First-principles data

AgBi$_3$O$_6$ (space group No. 10), using the CuBi$_3$O$_6$ cell parameters by HSE06 hybrid DFT -> lowest optical phonon at the zone centre (negative if imaginary) 28.77 cm⁻¹
Sn$_3$TeSe$_5$ (space group No. 146), using the Pt$_3$TeSe$_5$ cell parameters by r²SCAN+D3(BJ) -> lowest optical phonon at the zone centre (negative if imaginary) 69.94 cm⁻¹
Rb2PbZnF6 (space group Fm-3m) by PET-MAD-S 1.6 (machine-learned potential) -> lowest optical phonon at the zone centre (negative if imaginary) -60.44 cm⁻¹
Sc$_3$Pd$_2$Ga (space group No. 123) by DFT (PBEsol) -> lowest optical phonon at the zone centre (negative if imaginary) 83.42 cm⁻¹, resistivity from phonons at 300 K (in the basal plane) 20.18 μΩ cm, resistivity from phonons at 300 K (along c) 37.30 μΩ cm, electron-phonon coupling constant λ 0.310, electrons' mean free path at 300 K 6.043 nm